Calculated properties

According to DFT (r2SCAN), amorphous quaternary In-Ga-Zn-O oxide, In:Ga:Zn = 3:1:2 by atom count (remark: a learned potential made the glass) has a share of Zn atoms with coordination number 3 of 1 %, a share of Zn atoms with coordination number 4 of 77 %, a share of Zn atoms with coordination number 5 of 20 % and a share of Zn atoms with coordination number 6 of 2 %.

At the DFT (r2SCAN) level, amorphous InGaZnO4 (remark: a learned potential made the glass) shows a share of Zn atoms with coordination number 3 of 2 %, a share of Zn atoms with coordination number 4 of 71 %, a share of Zn atoms with coordination number 5 of 25 % and a share of Zn atoms with coordination number 6 of 2 %.